Within r²SCAN, Si: silicon with 1 B and 2 P added, and 2 Si removed, in charge state +1, structure 8b920b is found to have an energy relative to the starting structure of -0.45 eV.